Relaxed structures from a DFT study of the reaction O-SiMe2Cl* + O3 → O-SiMeCl(OOOMe)* (oxidant's insertion; following O-H* + SiMe2Cl2 → O-SiMe2Cl* + HCl; the grafted Si is bonded to one O of the surface) on α-cristobalite SiO2(101) with 4.9 single silanols per nm²

They can include metastable forms and reference structures, such as a clean host or a free molecule. Learned potentials proposed many of the starting structures, and made any amorphous part.

A slab (C2ClH21O64Si33), relaxed in r2SCAN+rVV10 with the first 40 atoms held:
121
Lattice="12.8567 0 0 -2.0524 12.6918 0 0 0 25" pbc="T T F"
H 7.08 2.814 6
H 3.353 5.987 6
H -0.375 9.16 6
H 8.755 12.333 6
H 1.73 0.184 6.474
H 10.859 3.357 6.474
H 7.132 6.53 6.474
H 3.405 9.703 6.474
O 5.86 1.102 7.332
O 2.133 4.275 7.332
O 11.262 7.448 7.332
O 7.535 10.621 7.332
Si 6.589 2.542 7.355
Si 2.862 5.715 7.355
Si -0.866 8.888 7.355
Si 8.264 12.061 7.355
Si 2.254 0.295 7.843
O 9.267 0.518 7.774
Si 11.383 3.467 7.843
O 5.539 3.691 7.774
Si 7.656 6.64 7.843
O 1.812 6.864 7.774
Si 3.929 9.813 7.843
O 10.941 10.037 7.774
O 0 2.816 7.898
O 9.129 5.989 7.898
O 5.402 9.162 7.898
O 1.675 12.335 7.898
Si 5.232 0.017 8.345
O 2.383 1.84 8.29
Si 1.505 3.19 8.345
O 11.512 5.013 8.29
Si 10.634 6.363 8.345
O 7.785 8.186 8.29
Si 6.907 9.536 8.345
O 4.058 11.358 8.29
O 7.806 2.577 8.414
O 4.078 5.75 8.414
O 0.351 8.923 8.414
O 9.481 12.096 8.414
Si 10.775 11.238 8.848
Si 9.108 1.721 8.852
O 10.409 2.678 8.863
Si 5.378 4.893 8.855
O 6.681 5.847 8.863
Si 1.649 8.064 8.852
O 2.952 9.02 8.865
O -0.773 12.187 8.866
O 5.237 0.623 9.846
O 1.529 3.837 9.818
O 10.674 7.011 9.819
O 6.936 10.173 9.824
O 1.45 7.486 10.349
O 10.527 10.667 10.337
O 8.939 1.156 10.355
O 5.194 4.332 10.361
O 0.155 2.116 11.244
O 9.228 5.324 11.206
O 5.472 8.512 11.232
Si 4.621 0.394 11.321
Si 0.886 3.561 11.265
Si 10.004 6.744 11.254
Si 6.271 9.924 11.267
O 1.759 11.68 11.33
O -0.169 4.736 11.611
O 8.974 7.937 11.594
O 5.265 11.136 11.61
O 3.618 1.609 11.681
Si 9.431 1.365 11.886
Si 5.685 4.541 11.893
Si 1.929 7.667 11.884
Si 11.047 10.83 11.857
O -0.343 10.171 11.988
O 10.907 0.758 12.12
O 7.16 3.932 12.121
O 3.409 7.071 12.108
O 9.543 2.93 12.272
O 5.798 6.107 12.279
O 2.027 9.224 12.303
O -1.653 12.38 12.285
O 5.797 0.399 12.428
Si 12.46 1.092 12.384
O 2.062 3.63 12.368
Si 8.706 4.305 12.361
O 11.162 6.754 12.385
Si 4.946 7.475 12.366
O 7.432 9.918 12.392
Si 1.169 10.592 12.368
Si -0.388 5.871 12.746
O 8.383 0.589 12.832
Si 3.369 2.772 12.782
O 0.892 6.859 12.832
Si 8.746 9.049 12.751
O 10.021 10.045 12.835
Si 5.087 12.249 12.78
O 4.65 3.757 12.855
O -0.171 1.782 13.842
O 8.926 5.025 13.81
O 5.113 8.182 13.828
O 1.264 11.212 13.855
H 0.726 1.73 14.203
O 2.952 2.157 14.225
H 9.822 4.965 14.17
O -0.742 5.169 14.172
H 6.006 8.182 14.197
O 8.423 8.313 14.165
H 4.842 10.575 14.229
O 4.948 11.533 14.223
H -0.375 4.293 14.338
H 8.707 7.395 14.257
H 3.434 1.432 14.634
H -0.1 8.58 14.868
H -1.299 9.874 14.999
C -0.383 9.473 15.435
Si 0.999 10.697 15.394
H 2.948 9.23 15.563
C 2.568 10.081 16.138
H 3.329 10.862 16.14
Cl 0.42 12.409 16.415
H -0.599 9.165 16.46
H 2.408 9.75 17.166

A slab (C2ClH21O64Si33), relaxed in r2SCAN+rVV10 with the first 40 atoms held:
121
Lattice="12.8567 0 0 -2.0524 12.6918 0 0 0 25" pbc="T T F"
H 7.08 2.814 6
H 3.353 5.987 6
H -0.375 9.16 6
H 8.755 12.333 6
H 1.73 0.184 6.474
H 10.859 3.357 6.474
H 7.132 6.53 6.474
H 3.405 9.703 6.474
O 5.86 1.102 7.332
O 2.133 4.275 7.332
O 11.262 7.448 7.332
O 7.535 10.621 7.332
Si 6.589 2.542 7.355
Si 2.862 5.715 7.355
Si -0.866 8.888 7.355
Si 8.264 12.061 7.355
Si 2.254 0.295 7.843
O 9.267 0.518 7.774
Si 11.383 3.467 7.843
O 5.539 3.691 7.774
Si 7.656 6.64 7.843
O 1.812 6.864 7.774
Si 3.929 9.813 7.843
O 10.941 10.037 7.774
O 0 2.816 7.898
O 9.129 5.989 7.898
O 5.402 9.162 7.898
O 1.675 12.335 7.898
Si 5.232 0.017 8.345
O 2.383 1.84 8.29
Si 1.505 3.19 8.345
O 11.512 5.013 8.29
Si 10.634 6.363 8.345
O 7.785 8.186 8.29
Si 6.907 9.536 8.345
O 4.058 11.358 8.29
O 7.806 2.577 8.414
O 4.078 5.75 8.414
O 0.351 8.923 8.414
O 9.481 12.096 8.414
Si 9.106 1.72 8.851
O 10.408 2.676 8.863
Si 5.379 4.894 8.852
O 6.681 5.849 8.863
Si 1.65 8.065 8.853
O 2.952 9.021 8.864
Si 10.775 11.237 8.851
O -0.774 12.188 8.865
O 5.259 0.634 9.838
O 1.528 3.815 9.832
O 10.663 7.008 9.821
O 6.929 10.182 9.82
O 8.917 1.149 10.349
O 10.536 10.663 10.339
O 5.197 4.331 10.355
O 1.463 7.49 10.352
O 9.22 5.326 11.221
O 5.461 8.521 11.225
Si 4.603 0.405 11.293
O 0.092 2.14 11.261
Si 0.867 3.56 11.279
Si 9.991 6.75 11.259
Si 6.255 9.935 11.259
O 1.73 11.699 11.273
O 3.61 1.636 11.621
O -0.153 4.768 11.614
O 8.96 7.942 11.598
O 5.241 11.141 11.602
Si 9.4 1.354 11.882
Si 5.68 4.55 11.886
Si 1.93 7.698 11.889
Si 11.039 10.836 11.868
O -0.348 10.19 12.018
O 10.868 0.731 12.113
O 7.149 3.935 12.132
O 3.405 7.099 12.144
O 9.526 2.919 12.263
O 5.792 6.116 12.265
O 2.031 9.262 12.28
Si 1.169 10.626 12.347
O -1.672 12.394 12.27
O 5.753 0.4 12.431
Si 12.415 1.087 12.383
O 2.026 3.589 12.409
Si 8.699 4.299 12.369
O 11.151 6.766 12.388
Si 4.951 7.489 12.371
O 7.415 9.937 12.385
Si -0.387 5.901 12.748
Si 8.726 9.064 12.746
O 8.341 0.588 12.828
Si 3.37 2.763 12.761
O 4.628 3.776 12.838
O 0.883 6.901 12.835
O 10.005 10.049 12.832
Si 5.044 12.248 12.773
O 8.925 4.996 13.826
O 5.167 8.193 13.829
O 1.313 11.302 13.806
O -0.235 1.76 13.853
O 3.067 2.068 14.201
H 9.825 4.943 14.177
O -0.733 5.195 14.175
H 6.073 8.163 14.17
O 8.36 8.34 14.157
H 4.968 10.567 14.234
O 4.854 11.524 14.21
H 0.613 1.591 14.279
H 8.734 7.467 14.32
H -0.336 4.337 14.354
H 3.67 1.373 14.48
H 1.119 8.453 15.128
H 2.769 9.048 15.339
Si 1.161 10.9 15.39
C 1.735 9.169 15.675
Cl -0.862 11.014 15.817
H 3.068 12.292 16.029
H 3.587 0.442 16.383
C 2.046 12.17 16.397
H 1.687 8.913 16.734
H 2.097 11.856 17.442

A slab (C2ClH21O64Si33), relaxed in r2SCAN+rVV10 with the first 40 atoms held:
121
Lattice="12.8567 0 0 -2.0524 12.6918 0 0 0 25" pbc="T T F"
H 7.08 2.814 6
H 3.353 5.987 6
H -0.375 9.16 6
H 8.755 12.333 6
H 1.73 0.184 6.474
H 10.859 3.357 6.474
H 7.132 6.53 6.474
H 3.405 9.703 6.474
O 5.86 1.102 7.332
O 2.133 4.275 7.332
O 11.262 7.448 7.332
O 7.535 10.621 7.332
Si 6.589 2.542 7.355
Si 2.862 5.715 7.355
Si -0.866 8.888 7.355
Si 8.264 12.061 7.355
Si 2.254 0.295 7.843
O 9.267 0.518 7.774
Si 11.383 3.467 7.843
O 5.539 3.691 7.774
Si 7.656 6.64 7.843
O 1.812 6.864 7.774
Si 3.929 9.813 7.843
O 10.941 10.037 7.774
O 0 2.816 7.898
O 9.129 5.989 7.898
O 5.402 9.162 7.898
O 1.675 12.335 7.898
Si 5.232 0.017 8.345
O 2.383 1.84 8.29
Si 1.505 3.19 8.345
O 11.512 5.013 8.29
Si 10.634 6.363 8.345
O 7.785 8.186 8.29
Si 6.907 9.536 8.345
O 4.058 11.358 8.29
O 7.806 2.577 8.414
O 4.078 5.75 8.414
O 0.351 8.923 8.414
O 9.481 12.096 8.414
Si 10.775 11.238 8.846
Si 9.108 1.72 8.851
O 10.408 2.678 8.862
Si 5.378 4.892 8.851
O 6.68 5.848 8.863
Si 1.65 8.064 8.853
O 2.951 9.022 8.865
O -0.773 12.187 8.867
O 5.254 0.627 9.842
O 1.533 3.83 9.824
O 10.676 7.014 9.817
O 6.907 10.177 9.827
O 5.196 4.305 10.345
O 1.458 7.482 10.349
O 10.523 10.663 10.333
O 8.944 1.152 10.352
O 0.143 2.118 11.241
O 9.222 5.335 11.202
Si 4.621 0.396 11.307
Si 0.883 3.558 11.269
Si 10.003 6.751 11.253
O 5.472 8.529 11.271
Si 6.266 9.941 11.289
O 1.754 11.685 11.306
O 3.614 1.616 11.641
O -0.161 4.739 11.62
O 8.979 7.947 11.595
O 5.268 11.153 11.663
Si 11.052 10.827 11.85
Si 9.436 1.373 11.881
Si 5.696 4.531 11.87
Si 1.944 7.667 11.883
O -0.338 10.168 11.971
O 10.905 0.749 12.127
O 7.167 3.913 12.106
O 3.417 7.061 12.108
O 9.566 2.941 12.249
O 5.814 6.097 12.224
Si 8.71 4.304 12.35
O 2.038 9.231 12.284
Si 1.174 10.592 12.342
O -1.645 12.379 12.269
O 5.773 0.4 12.437
Si 12.458 1.085 12.376
O 2.047 3.601 12.392
O 11.163 6.757 12.382
Si 4.957 7.459 12.381
O 7.453 9.939 12.387
Si -0.383 5.883 12.746
O 8.376 0.627 12.833
Si 3.381 2.766 12.758
O 4.654 3.756 12.837
O 0.896 6.87 12.829
Si 8.755 9.059 12.752
O 10.036 10.048 12.839
Si 5.083 12.285 12.817
O -0.159 1.76 13.841
O 8.918 5.015 13.804
O 1.262 11.229 13.831
O 5.119 8.081 13.867
H 0.755 1.749 14.156
O 3.023 2.099 14.203
H 9.813 4.96 14.167
O -0.741 5.193 14.178
H 6.012 8.222 14.203
O 8.441 8.328 14.17
H 8.695 7.402 14.254
O 5.002 11.672 14.303
H -0.346 4.336 14.37
H 3.625 1.434 14.548
H 4.411 10.939 14.509
H -0.119 8.59 14.712
H -1.271 9.876 15.097
C -0.325 9.418 15.395
Si 1.057 10.639 15.351
Cl 2.801 9.625 15.835
H 2.107 0.026 16.188
H -0.444 9.001 16.397
C 0.887 12.079 16.493
H 1.802 12.675 16.51
H 0.7 11.745 17.515

A slab (C2ClH21O64Si33), relaxed in r2SCAN+rVV10 with the first 40 atoms held:
121
Lattice="12.8567 0 0 -2.0524 12.6918 0 0 0 25" pbc="T T F"
H 7.08 2.814 6
H 3.353 5.987 6
H -0.375 9.16 6
H 8.755 12.333 6
H 1.73 0.184 6.474
H 10.859 3.357 6.474
H 7.132 6.53 6.474
H 3.405 9.703 6.474
O 5.86 1.102 7.332
O 2.133 4.275 7.332
O 11.262 7.448 7.332
O 7.535 10.621 7.332
Si 6.589 2.542 7.355
Si 2.862 5.715 7.355
Si -0.866 8.888 7.355
Si 8.264 12.061 7.355
Si 2.254 0.294 7.843
O 9.266 0.518 7.774
Si 11.383 3.467 7.843
O 5.539 3.691 7.774
Si 7.656 6.64 7.843
O 1.812 6.864 7.774
Si 3.929 9.813 7.843
O 10.942 10.037 7.774
O 0 2.816 7.898
O 9.129 5.989 7.898
O 5.402 9.162 7.898
O 1.675 12.335 7.898
Si 5.232 0.017 8.345
O 2.383 1.84 8.29
Si 1.505 3.19 8.345
O 11.512 5.013 8.29
Si 10.634 6.363 8.345
O 7.785 8.186 8.29
Si 6.907 9.536 8.345
O 4.058 11.358 8.29
O 7.806 2.577 8.414
O 4.078 5.75 8.414
O 0.351 8.923 8.414
O 9.48 12.096 8.414
Si 10.775 11.238 8.847
Si 9.109 1.721 8.852
O 10.409 2.678 8.863
Si 5.378 4.891 8.853
O 6.679 5.847 8.863
Si 1.648 8.064 8.852
O 2.952 9.019 8.866
O -0.773 12.187 8.867
O 5.251 0.643 9.837
O 1.535 3.835 9.821
O 10.677 7.016 9.817
O 6.92 10.157 9.835
O 5.192 4.308 10.349
O 1.44 7.483 10.345
O 10.524 10.661 10.333
O 8.953 1.154 10.356
O 0.149 2.121 11.242
O 9.227 5.335 11.2
Si 4.626 0.398 11.303
Si 0.89 3.561 11.268
Si 10.01 6.75 11.255
O 5.496 8.528 11.327
Si 6.298 9.935 11.307
O 1.796 11.667 11.281
O -0.153 4.741 11.622
O 8.988 7.945 11.604
O 3.602 1.594 11.667
O 5.314 11.162 11.658
Si 11.072 10.826 11.842
Si 9.449 1.377 11.883
Si 5.696 4.521 11.875
Si 1.944 7.658 11.873
O -0.313 10.171 11.941
O 10.917 0.753 12.135
O 7.172 3.908 12.096
O 3.414 7.032 12.062
O 5.808 6.085 12.247
O 9.575 2.946 12.253
Si 8.712 4.304 12.346
O 2.055 9.218 12.285
Si 1.199 10.583 12.319
O -1.629 12.38 12.257
O 5.794 0.422 12.42
Si 12.474 1.084 12.377
O 2.059 3.605 12.382
O 11.17 6.751 12.383
Si 4.939 7.441 12.396
O 7.484 9.94 12.406
O 8.389 0.632 12.839
Si 3.379 2.756 12.775
O 4.666 3.731 12.842
Si -0.375 5.882 12.75
O 0.904 6.869 12.835
Si 8.788 9.057 12.768
O 10.073 10.043 12.843
Si 5.091 12.291 12.795
O -0.133 1.749 13.845
O 8.909 5.017 13.802
O 1.263 11.244 13.79
O 5.006 8.023 13.905
H 0.788 1.764 14.143
O 2.987 2.13 14.224
H 9.801 4.966 14.169
O -0.728 5.19 14.183
H 8.661 7.381 14.239
O 8.508 8.332 14.192
H 5.841 8.379 14.228
O 4.926 11.542 14.217
H -0.328 4.335 14.372
H 3.596 1.541 14.686
H 4.41 11.969 14.909
H 3.193 9.376 15.26
H 1.644 8.545 15.407
Si 1.321 10.958 15.391
H -1.015 10.328 15.704
C 2.225 9.401 15.764
H -0.815 12.076 15.844
C -0.37 11.114 16.106
Cl 2.455 12.567 16.155
H 2.384 9.277 16.837
H -0.36 11.025 17.194

A slab (C2ClH21O67Si33), relaxed in r2SCAN+rVV10 with the first 40 atoms held:
124
Lattice="12.8567 0 0 -2.0524 12.6918 0 0 0 25" pbc="T T F"
H 7.08 2.814 6
H 3.353 5.987 6
H -0.375 9.16 6
H 8.755 12.333 6
H 1.73 0.184 6.474
H 10.859 3.357 6.474
H 7.132 6.53 6.474
H 3.405 9.703 6.474
O 5.86 1.102 7.332
O 2.133 4.275 7.332
O 11.262 7.448 7.332
O 7.535 10.621 7.332
Si 6.589 2.542 7.355
Si 2.862 5.715 7.355
Si -0.866 8.888 7.355
Si 8.264 12.061 7.355
Si 2.254 0.294 7.843
O 9.266 0.518 7.774
Si 11.383 3.467 7.843
O 5.539 3.691 7.774
Si 7.656 6.64 7.843
O 1.812 6.864 7.774
Si 3.929 9.813 7.843
O 10.942 10.037 7.774
O 0 2.816 7.898
O 9.129 5.989 7.898
O 5.402 9.162 7.898
O 1.675 12.335 7.898
Si 5.232 0.017 8.345
O 2.383 1.84 8.29
Si 1.505 3.19 8.345
O 11.512 5.013 8.29
Si 10.634 6.363 8.345
O 7.785 8.186 8.29
Si 6.907 9.536 8.345
O 4.058 11.358 8.29
O 7.806 2.577 8.414
O 4.078 5.75 8.414
O 0.351 8.923 8.414
O 9.48 12.096 8.414
Si 10.775 11.238 8.847
Si 9.109 1.721 8.852
O 10.409 2.678 8.862
Si 5.378 4.892 8.853
O 6.679 5.848 8.864
Si 1.648 8.064 8.851
O 2.952 9.019 8.866
O -0.773 12.187 8.867
O 5.253 0.644 9.836
O 1.537 3.835 9.821
O 10.677 7.016 9.817
O 6.918 10.155 9.837
O 5.193 4.309 10.349
O 1.436 7.482 10.344
O 10.523 10.665 10.334
O 8.952 1.154 10.356
O 0.147 2.118 11.235
O 9.222 5.336 11.199
Si 4.625 0.396 11.301
Si 0.889 3.557 11.265
Si 10.008 6.75 11.253
O 5.491 8.529 11.33
Si 6.295 9.934 11.308
O 1.798 11.663 11.271
O -0.156 4.737 11.616
O 8.988 7.946 11.603
O 3.597 1.589 11.664
O 5.314 11.163 11.66
Si 11.07 10.829 11.845
Si 9.446 1.379 11.883
Si 5.692 4.522 11.877
Si 1.938 7.656 11.873
O -0.315 10.174 11.944
O 10.914 0.756 12.138
O 7.168 3.911 12.103
O 3.408 7.03 12.062
O 9.572 2.947 12.252
Si 8.709 4.307 12.347
O 5.8 6.085 12.252
O 2.05 9.216 12.283
Si 1.199 10.586 12.315
O -1.634 12.382 12.264
O 5.789 0.421 12.421
Si 12.471 1.087 12.375
O 2.055 3.6 12.382
O 11.168 6.748 12.382
Si 4.932 7.442 12.398
O 7.481 9.937 12.408
Si -0.379 5.875 12.747
O 8.385 0.634 12.839
Si 3.375 2.751 12.774
O 4.661 3.728 12.84
O 0.898 6.865 12.834
Si 8.787 9.056 12.768
O 10.069 10.044 12.844
Si 5.087 12.292 12.798
O -0.135 1.766 13.838
O 8.913 5.021 13.802
O 1.275 11.257 13.78
O 4.994 8.024 13.907
H 0.786 1.778 14.137
O 2.984 2.124 14.222
H 9.811 4.98 14.159
O -0.731 5.173 14.175
H 8.657 7.376 14.235
O 8.511 8.329 14.193
H 5.822 8.397 14.227
O 4.924 11.549 14.222
H -0.367 4.296 14.336
H 3.59 1.529 14.681
H 4.369 11.955 14.896
H 3.113 9.34 15.263
H 1.544 8.54 15.385
Si 1.275 10.963 15.382
H -1.083 10.385 15.611
H -0.847 12.129 15.747
C 2.139 9.381 15.755
C -0.436 11.159 16.035
Cl 2.432 12.541 16.173
H 2.28 9.248 16.829
H -0.467 11.073 17.121
O 0.275 8.903 18.802
O 1.598 10.598 19.028
O 1.115 9.53 19.512

A slab (C2ClH21O67Si33), relaxed in r2SCAN+rVV10 with the first 40 atoms held:
124
Lattice="12.8567 0 0 -2.0524 12.6918 0 0 0 25" pbc="T T F"
H 7.08 2.814 6
H 3.353 5.987 6
H -0.375 9.16 6
H 8.755 12.333 6
H 1.73 0.184 6.474
H 10.859 3.357 6.474
H 7.132 6.53 6.474
H 3.405 9.703 6.474
O 5.86 1.102 7.332
O 2.133 4.275 7.332
O 11.262 7.448 7.332
O 7.535 10.621 7.332
Si 6.589 2.542 7.355
Si 2.862 5.715 7.355
Si -0.866 8.888 7.355
Si 8.264 12.061 7.355
Si 2.254 0.294 7.843
O 9.266 0.518 7.774
Si 11.383 3.467 7.843
O 5.539 3.691 7.774
Si 7.656 6.64 7.843
O 1.812 6.864 7.774
Si 3.929 9.813 7.843
O 10.942 10.037 7.774
O 0 2.816 7.898
O 9.129 5.989 7.898
O 5.402 9.162 7.898
O 1.675 12.335 7.898
Si 5.232 0.017 8.345
O 2.383 1.84 8.29
Si 1.505 3.19 8.345
O 11.512 5.013 8.29
Si 10.634 6.363 8.345
O 7.785 8.186 8.29
Si 6.907 9.536 8.345
O 4.058 11.358 8.29
O 7.806 2.577 8.414
O 4.078 5.75 8.414
O 0.351 8.923 8.414
O 9.48 12.096 8.414
Si 10.775 11.238 8.848
Si 9.108 1.72 8.853
O 10.408 2.677 8.863
Si 5.378 4.893 8.855
O 6.681 5.848 8.863
Si 1.649 8.064 8.852
O 2.952 9.02 8.865
O -0.773 12.187 8.866
O 5.24 0.625 9.845
O 1.529 3.835 9.82
O 10.673 7.012 9.819
O 6.934 10.176 9.824
O 1.451 7.483 10.347
O 10.528 10.665 10.336
O 8.938 1.151 10.354
O 5.196 4.331 10.36
O 9.233 5.324 11.211
O 5.479 8.512 11.235
Si 4.624 0.397 11.32
O 0.155 2.119 11.253
Si 0.889 3.562 11.27
Si 10.006 6.745 11.257
Si 6.273 9.926 11.269
O 1.762 11.684 11.329
O -0.163 4.74 11.618
O 8.976 7.937 11.599
O 5.265 11.134 11.616
O 3.62 1.612 11.677
Si 9.435 1.361 11.883
Si 5.691 4.54 11.891
Si 1.935 7.668 11.88
Si 11.053 10.827 11.855
O -0.337 10.169 11.981
O 10.909 0.749 12.114
O 7.165 3.929 12.117
O 3.414 7.068 12.102
O 9.551 2.926 12.265
O 5.805 6.106 12.277
O 2.037 9.227 12.293
O -1.646 12.378 12.28
O 5.8 0.403 12.427
Si 12.461 1.086 12.385
O 2.066 3.63 12.373
Si 8.712 4.3 12.361
O 11.166 6.759 12.385
Si 4.951 7.472 12.365
O 7.438 9.924 12.39
Si 1.174 10.591 12.363
Si -0.383 5.879 12.748
O 8.386 0.589 12.832
Si 3.375 2.773 12.782
O 0.898 6.866 12.833
Si 8.749 9.053 12.752
O 10.027 10.045 12.834
Si 5.088 12.252 12.783
O 4.656 3.758 12.854
O -0.178 1.764 13.849
O 8.93 5.01 13.814
O 5.111 8.175 13.83
O 1.271 11.204 13.853
H 0.714 1.701 14.219
O 2.968 2.153 14.226
H 9.826 4.949 14.174
O -0.738 5.185 14.178
H 6.003 8.179 14.202
O 8.419 8.326 14.169
H 4.831 10.587 14.241
O 4.948 11.543 14.23
H 8.725 7.419 14.281
H -0.346 4.325 14.366
H 3.463 1.435 14.63
H -0.176 8.619 14.796
H -1.328 9.939 15.041
C -0.409 9.488 15.419
Si 1.004 10.673 15.386
H 2.945 9.194 15.504
C 2.568 10.021 16.113
H 3.331 10.799 16.148
H -0.593 9.14 16.437
Cl 0.477 12.408 16.413
H 2.403 9.65 17.125
O -1.606 11.051 18.501
O 0.383 10.302 18.886
O -0.6 11.009 19.263

A slab (C2ClH21O67Si33), relaxed in r2SCAN+rVV10 with the first 40 atoms held:
124
Lattice="12.8567 0 0 -2.0524 12.6918 0 0 0 25" pbc="T T F"
H 7.08 2.814 6
H 3.353 5.987 6
H -0.375 9.16 6
H 8.755 12.333 6
H 1.73 0.184 6.474
H 10.859 3.357 6.474
H 7.132 6.53 6.474
H 3.405 9.703 6.474
O 5.86 1.102 7.332
O 2.133 4.275 7.332
O 11.262 7.448 7.332
O 7.535 10.621 7.332
Si 6.589 2.542 7.355
Si 2.862 5.715 7.355
Si -0.866 8.888 7.355
Si 8.264 12.061 7.355
Si 2.254 0.294 7.843
O 9.266 0.518 7.774
Si 11.383 3.467 7.843
O 5.539 3.691 7.774
Si 7.656 6.64 7.843
O 1.812 6.864 7.774
Si 3.929 9.813 7.843
O 10.942 10.037 7.774
O 0 2.816 7.898
O 9.129 5.989 7.898
O 5.402 9.162 7.898
O 1.675 12.335 7.898
Si 5.232 0.017 8.345
O 2.383 1.84 8.29
Si 1.505 3.19 8.345
O 11.512 5.013 8.29
Si 10.634 6.363 8.345
O 7.785 8.186 8.29
Si 6.907 9.536 8.345
O 4.058 11.358 8.29
O 7.806 2.577 8.414
O 4.078 5.75 8.414
O 0.351 8.923 8.414
O 9.48 12.096 8.414
Si 10.774 11.238 8.846
Si 9.109 1.72 8.852
O 10.408 2.678 8.862
Si 5.378 4.892 8.851
O 6.68 5.848 8.863
Si 1.65 8.064 8.853
O 2.951 9.022 8.865
O -0.774 12.187 8.867
O 5.255 0.63 9.841
O 1.531 3.83 9.825
O 10.674 7.016 9.817
O 6.908 10.179 9.826
O 5.197 4.305 10.346
O 1.462 7.48 10.349
O 10.521 10.66 10.332
O 8.946 1.151 10.353
O 9.219 5.342 11.206
Si 4.618 0.404 11.304
O 0.131 2.132 11.25
Si 0.879 3.567 11.272
Si 10.001 6.758 11.253
O 5.469 8.536 11.274
Si 6.264 9.948 11.287
O 1.744 11.698 11.302
O 3.615 1.63 11.635
O -0.156 4.757 11.62
O 8.978 7.955 11.593
O 5.265 11.16 11.657
Si 11.05 10.83 11.847
Si 9.434 1.376 11.883
Si 5.696 4.535 11.871
Si 1.946 7.678 11.883
O -0.34 10.171 11.97
O 10.901 0.751 12.138
O 7.166 3.917 12.111
O 3.417 7.069 12.119
O 9.565 2.946 12.245
O 5.814 6.103 12.22
O 2.043 9.245 12.266
Si 1.172 10.6 12.336
O -1.646 12.385 12.257
O 5.768 0.404 12.437
Si 12.455 1.088 12.38
O 2.045 3.607 12.394
Si 8.709 4.308 12.352
O 11.16 6.767 12.383
Si 4.959 7.464 12.384
O 7.45 9.948 12.387
Si -0.382 5.9 12.747
O 8.369 0.635 12.834
Si 3.38 2.773 12.757
O 4.651 3.765 12.839
O 0.894 6.89 12.832
Si 8.752 9.068 12.75
O 10.034 10.055 12.84
Si 5.079 12.29 12.813
O 8.922 5.014 13.808
O 1.26 11.233 13.827
O -0.154 1.748 13.85
O 5.134 8.082 13.871
H 0.765 1.751 14.152
O 3.022 2.099 14.199
H 9.82 4.961 14.166
O -0.743 5.211 14.179
H 6.033 8.226 14.19
O 8.43 8.335 14.166
H 8.7 7.414 14.259
O 4.995 11.668 14.296
H -0.318 4.375 14.395
H 3.621 1.428 14.539
H 4.421 10.918 14.486
H -0.254 8.68 14.726
H -1.306 10.027 15.18
C -0.379 9.505 15.432
Si 1.066 10.646 15.35
Cl 2.785 9.54 15.748
H 2.249 0.067 16.239
H -0.476 9.08 16.431
C 1.02 12.089 16.5
H 1.958 12.649 16.461
H 0.876 11.761 17.53
O 1.406 7.38 17.785
O 1.854 8.169 18.664
O 1.404 9.355 18.66

A slab (C2ClH21O67Si33), relaxed in r2SCAN+rVV10 with the first 40 atoms held:
124
Lattice="12.8567 0 0 -2.0524 12.6918 0 0 0 25" pbc="T T F"
H 7.08 2.814 6
H 3.353 5.987 6
H -0.375 9.16 6
H 8.755 12.333 6
H 1.73 0.184 6.474
H 10.859 3.357 6.474
H 7.132 6.53 6.474
H 3.405 9.703 6.474
O 5.86 1.102 7.332
O 2.133 4.275 7.332
O 11.262 7.448 7.332
O 7.535 10.621 7.332
Si 6.589 2.542 7.355
Si 2.862 5.715 7.355
Si -0.866 8.888 7.355
Si 8.264 12.061 7.355
Si 2.254 0.294 7.843
O 9.266 0.518 7.774
Si 11.383 3.467 7.843
O 5.539 3.691 7.774
Si 7.656 6.64 7.843
O 1.812 6.864 7.774
Si 3.929 9.813 7.843
O 10.942 10.037 7.774
O 0 2.816 7.898
O 9.129 5.989 7.898
O 5.402 9.162 7.898
O 1.675 12.335 7.898
Si 5.232 0.017 8.345
O 2.383 1.84 8.29
Si 1.505 3.19 8.345
O 11.512 5.013 8.29
Si 10.634 6.363 8.345
O 7.785 8.186 8.29
Si 6.907 9.536 8.345
O 4.058 11.358 8.29
O 7.806 2.577 8.414
O 4.078 5.75 8.414
O 0.351 8.923 8.414
O 9.48 12.096 8.414
Si 10.775 11.238 8.847
Si 9.109 1.72 8.852
O 10.409 2.678 8.863
Si 5.378 4.891 8.853
O 6.679 5.848 8.864
Si 1.648 8.064 8.851
O 2.952 9.019 8.866
O -0.773 12.187 8.867
O 5.252 0.644 9.836
O 1.535 3.834 9.822
O 10.677 7.015 9.818
O 6.92 10.158 9.835
O 5.193 4.308 10.349
O 1.44 7.483 10.345
O 10.524 10.661 10.332
O 8.951 1.153 10.355
O 0.149 2.122 11.244
O 9.227 5.336 11.204
Si 4.628 0.399 11.303
Si 0.891 3.561 11.269
Si 10.011 6.751 11.256
O 5.5 8.529 11.329
Si 6.299 9.937 11.307
O 1.798 11.668 11.28
O -0.151 4.742 11.623
O 8.99 7.946 11.608
O 3.603 1.595 11.666
O 5.314 11.163 11.659
Si 11.075 10.826 11.841
Si 9.45 1.375 11.881
Si 5.697 4.521 11.874
Si 1.946 7.659 11.872
O -0.31 10.17 11.937
O 10.918 0.75 12.131
O 7.173 3.906 12.095
O 3.416 7.032 12.06
O 9.577 2.944 12.25
O 5.81 6.085 12.245
Si 8.713 4.302 12.346
O 2.059 9.219 12.282
Si 1.201 10.584 12.317
O -1.627 12.38 12.255
O 5.795 0.424 12.421
Si 12.474 1.082 12.376
O 2.06 3.604 12.384
O 11.172 6.752 12.383
Si 4.942 7.44 12.396
O 7.487 9.946 12.404
O 8.391 0.631 12.839
Si 3.38 2.756 12.776
O 4.667 3.731 12.842
Si -0.373 5.884 12.751
O 0.907 6.871 12.835
Si 8.789 9.061 12.768
O 10.076 10.043 12.843
Si 5.091 12.292 12.796
O -0.137 1.744 13.846
O 8.91 5.01 13.805
O 1.265 11.246 13.788
O 5.008 8.019 13.906
H 0.783 1.756 14.147
O 2.991 2.13 14.225
H 9.802 4.956 14.172
O -0.725 5.194 14.184
H 8.67 7.392 14.249
O 8.502 8.34 14.194
H 5.842 8.375 14.229
O 4.926 11.545 14.219
H -0.316 4.344 14.379
H 3.601 1.539 14.684
H 4.399 11.967 14.906
H 3.173 9.361 15.186
Si 1.316 10.954 15.389
H 1.634 8.534 15.451
C 2.235 9.399 15.745
H -1.019 10.318 15.699
H -0.824 12.07 15.806
C -0.379 11.114 16.09
Cl 2.451 12.558 16.163
H 2.463 9.313 16.809
H -0.369 11.041 17.178
O 0.246 8.348 18.244
O 1.412 9.961 19.089
O 0.969 8.777 19.189
